Simulation summary

* LiB<sub>5</sub>O<sub>7</sub>(OH)<sub>2</sub> in P2<sub>1</sub>/c, No. 14: DFT-r2SCAN mean Bader basin volume (Li) 3.3 Å³, mean Bader basin volume (H) 1.7 Å³, mean Bader basin volume (B) 1.5 Å³, mean Bader basin volume (O) 17.0 Å³
* La<sub>8</sub>PtGe<sub>5</sub> in I-4, No. 82: DFT-r2SCAN mean Bader basin volume (La) 24.7 Å³, mean Bader basin volume (Pt) 35.1 Å³, mean Bader basin volume (Ge) 35.3 Å³
* Ta<sub>3</sub>Pd<sub>2</sub> in I4/mmm, No. 139: DFT-r2SCAN mean Bader basin volume (Ta) 16.2 Å³, mean Bader basin volume (Pd) 17.5 Å³
* CsAl<sub>2</sub>P<sub>5</sub>O<sub>16</sub> in Pc, No. 7: DFT-r2SCAN mean Bader basin volume (Cs) 36.0 Å³, mean Bader basin volume (Al) 3.2 Å³, mean Bader basin volume (P) 2.8 Å³, mean Bader basin volume (O) 15.5 Å³
* AmAgZnP<sub>2</sub> in P3m1, No. 156: DFT-r2SCAN mean Bader basin volume (Am) 20.3 Å³, mean Bader basin volume (Ag) 19.0 Å³, mean Bader basin volume (Zn) 14.1 Å³, mean Bader basin volume (P) 22.6 Å³
* YCdInS4 in Imma: DFT-r2SCAN mean Bader basin volume (Y) 14.2 Å³, mean Bader basin volume (Cd) 21.4 Å³, mean Bader basin volume (In) 15.3 Å³, mean Bader basin volume (S) 30.0 Å³
* KOs<sub>2</sub>O<sub>8</sub> in P-1, No. 2: r²SCAN+rVV10 mean Bader basin volume (K) 19.6 Å³, mean Bader basin volume (Os) 11.7 Å³, mean Bader basin volume (O) 16.0 Å³
* K2NiF4-type Rb<sub>2</sub>MgF<sub>4</sub> in I4/mmm, No. 139: DFT-r2SCAN mean Bader basin volume (Rb) 24.2 Å³, mean Bader basin volume (Mg) 4.5 Å³, mean Bader basin volume (F) 15.0 Å³